Computed values

Calculations on ordered Al₀.₂₅In₀.₇₅N (space group Cm, #8) (biaxial ε∥ = -1.5%, (010) plane) with r²SCAN yield a lattice constant a of 12.41 Å, a lattice constant b of 3.470 Å, a lattice constant c of 5.866 Å, a density of 6.354 g/cm³, a mean distance to the nearest neighbour of 2.010 Å and a shortest distance from N to its first shell of neighbours of 1.892 Å.
Calculations on Sr₂TiRuO₆ (space group P4/mmm, #123) with GGA-PBE yield a volume of 12.2 Å³ per atom.